Simulation summary

r2SCAN+rVV10 run on bare (101) surface of anatase TiO₂, surface O atom (bonded to 2 Ti, and to O of the adsorbate; 0.1 Å above the adsorbate-free surface's top heavy atom) beside adsorbed atomic O, coverage = 0.86/nm2 finished: min. O-Ti bond distance = 2.01 Å, largest bonded O–Ti distance = 2.02 Å, O–O bond length to the adsorbate = 1.44 Å